Computed values

r²SCAN predicts that the (11-20) surface of Y2SiSe in R-3m (8.1 Å film) has a mean distance to the nearest neighbour of 2.795 Å, a distance between the film's outermost nuclei of 6.404 Å and a shortest distance between two atoms of 2.725 Å.
r²SCAN predicts that monoclinic VCa2O3 in C2/m has a largest spin moment on one atom of 2.315 μB.
GGA-PBEsol gives CdGeN2 in Pna21 a volume of 13.0 Å³/atom.
SOGGA predicts that the neutral point defect V_Sr in trigonal SrLi2Se2 in P-3m1 (30-atom cell, from the pure elements) (remark: doubtful) has a defect formation energy of 6.82 eV.